{"formula": "Sc5GeS5", "sg": "C2/m", "xc": "r2SCAN meta-GGA", "EF-referenced center of mass of the occupied S 3p partial DOS [eV]": -4.36}
{"formula": "La3BiS2", "sg": "P-3m1", "xc": "r²SCAN+rVV10", "EF-referenced center of mass of the occupied Bi 6p partial DOS [eV]": -2.15, "S 3p orbital occupancy per atom": 4.5, "EF-referenced center of mass of the occupied S 3p partial DOS [eV]": -4.61}
{"formula": "Y2Sc2CSb2", "sg": "I4/mmm", "xc": "r2SCAN meta-GGA", "EF-referenced center of mass of the occupied Sb 5s partial DOS [eV]": -10.16, "Sb 5p orbital occupancy per atom": 3.9, "EF-referenced center of mass of the occupied Sb 5p partial DOS [eV]": -3.41}
{"formula": "La5Si3P", "sg": "P63/mcm", "xc": "r2SCAN meta-GGA", "EF-referenced center of mass of the occupied P 3p partial DOS [eV]": -2.33}
{"formula": "CaPdUSe3", "sg": "P2_1/m", "xc": "r2SCAN meta-GGA", "EF-referenced center of mass of the occupied Se 4p partial DOS [eV]": -3.46}
{"formula": "LaMn2As2", "sg": "I4/mmm", "xc": "r2SCAN meta-GGA", "EF-referenced center of mass of the occupied As 4s partial DOS [eV]": -11.77, "As 4p orbital occupancy per atom": 4.0, "EF-referenced center of mass of the occupied As 4p partial DOS [eV]": -3.73}
{"formula": "Yb2FeC4", "sg": "Ibam", "xc": "r2SCAN meta-GGA", "EF-referenced center of mass of the occupied C 2p partial DOS [eV]": -4.86}
{"formula": "La6Sb3As2P", "sg": "C2/m", "xc": "r²SCAN+rVV10", "EF-referenced center of mass of the occupied Sb 5p partial DOS [eV]": -1.48, "As 4s orbital occupancy per atom": 1.5, "EF-referenced center of mass of the occupied As 4s partial DOS [eV]": -9.80, "As 4p orbital occupancy per atom": 3.9, "EF-referenced center of mass of the occupied As 4p partial DOS [eV]": -1.83, "P 3p orbital occupancy per atom": 4.0}
{"formula": "AgSnIrS3", "sg": "Cmcm", "xc": "r2SCAN meta-GGA", "EF-referenced center of mass of the occupied Ir 5d partial DOS [eV]": -2.94, "S 3p orbital occupancy per atom": 4.5, "EF-referenced center of mass of the occupied S 3p partial DOS [eV]": -3.80}
{"formula": "NbV3Se2S6", "sg": "Pmm2", "xc": "r²SCAN+rVV10", "EF-referenced center of mass of the occupied S 3p partial DOS [eV]": -3.29}
{"formula": "GdFe5P3", "sg": "Pnma", "xc": "r2SCAN meta-GGA", "EF-referenced center of mass of the occupied P 3p partial DOS [eV]": -5.04}
{"formula": "Bi3Se3S", "sg": "P2_1/m", "xc": "r²SCAN+rVV10", "EF-referenced center of mass of the occupied S 3p partial DOS [eV]": -3.99}
{"formula": "La4SnPTe2", "sg": "P2/m", "xc": "r²SCAN+rVV10", "EF-referenced center of mass of the occupied Sn 5p partial DOS [eV]": -1.28, "P 3p orbital occupancy per atom": 3.9, "EF-referenced center of mass of the occupied P 3p partial DOS [eV]": -2.52, "Te 5s orbital occupancy per atom": 1.6, "EF-referenced center of mass of the occupied Te 5s partial DOS [eV]": -11.81, "Te 5p orbital occupancy per atom": 4.4}
{"formula": "La6SnSb2Te3", "sg": "C2/m", "xc": "r²SCAN+rVV10", "EF-referenced center of mass of the occupied Sn 5p partial DOS [eV]": -1.32, "Sb 5s orbital occupancy per atom": 1.5, "EF-referenced center of mass of the occupied Sb 5s partial DOS [eV]": -9.21, "Sb 5p orbital occupancy per atom": 3.7, "EF-referenced center of mass of the occupied Sb 5p partial DOS [eV]": -2.36, "Te 5s orbital occupancy per atom": 1.6}
{"formula": "BaInTe2", "sg": "P2_1/c", "xc": "r²SCAN+rVV10", "EF-referenced center of mass of the occupied Te 5s partial DOS [eV]": -11.08, "Te 5p orbital occupancy per atom": 4.8, "EF-referenced center of mass of the occupied Te 5p partial DOS [eV]": -2.53}
{"formula": "Y8SiSe3S3", "sg": "R-3m", "xc": "r2SCAN meta-GGA", "EF-referenced center of mass of the occupied S 3p partial DOS [eV]": -5.44}
{"formula": "Sc4Ti2Sn3C3", "sg": "C2/c", "xc": "r2SCAN meta-GGA", "EF-referenced center of mass of the occupied Sn 5p partial DOS [eV]": -2.74, "C 2p orbital occupancy per atom": 3.4, "EF-referenced center of mass of the occupied C 2p partial DOS [eV]": -2.71}
{"formula": "La6IrP2S3", "sg": "C2/m", "xc": "r²SCAN+rVV10", "EF-referenced center of mass of the occupied P 3p partial DOS [eV]": -2.49, "S 3p orbital occupancy per atom": 4.6, "EF-referenced center of mass of the occupied S 3p partial DOS [eV]": -4.27}
{"formula": "La5GeTe4", "sg": "I4/m", "xc": "r²SCAN+rVV10", "EF-referenced center of mass of the occupied Ge 4p partial DOS [eV]": -1.62, "Te 5s orbital occupancy per atom": 1.6, "EF-referenced center of mass of the occupied Te 5s partial DOS [eV]": -12.12, "Te 5p orbital occupancy per atom": 4.4, "EF-referenced center of mass of the occupied Te 5p partial DOS [eV]": -3.87}
{"formula": "TlAgSbBr6", "sg": "P-31c", "xc": "r²SCAN+rVV10", "EF-referenced center of mass of the occupied Sb 5s partial DOS [eV]": -8.11, "Sb 5p orbital occupancy per atom": 2.2, "Br 4p orbital occupancy per atom": 5.3, "EF-referenced center of mass of the occupied Br 4p partial DOS [eV]": -2.43}
{"formula": "La4PSeS2", "sg": "P2/m", "xc": "r²SCAN+rVV10", "EF-referenced center of mass of the occupied Se 4p partial DOS [eV]": -4.27, "S 3p orbital occupancy per atom": 4.5, "EF-referenced center of mass of the occupied S 3p partial DOS [eV]": -4.59}
{"formula": "Ba2YMg2Bi4", "sg": "C2/m", "xc": "r²SCAN+rVV10", "EF-referenced center of mass of the occupied Bi 6p partial DOS [eV]": -1.96}
{"formula": "SnBiAs", "sg": "C2/m", "xc": "r²SCAN+rVV10", "EF-referenced center of mass of the occupied Bi 6p partial DOS [eV]": -2.44, "As 4s orbital occupancy per atom": 1.7, "EF-referenced center of mass of the occupied As 4s partial DOS [eV]": -10.47, "As 4p orbital occupancy per atom": 3.5, "EF-referenced center of mass of the occupied As 4p partial DOS [eV]": -2.70}
{"formula": "HfZrAsP", "sg": "P6_3mc", "xc": "r2SCAN meta-GGA", "EF-referenced center of mass of the occupied As 4p partial DOS [eV]": -3.46, "P 3p orbital occupancy per atom": 3.7, "EF-referenced center of mass of the occupied P 3p partial DOS [eV]": -4.41}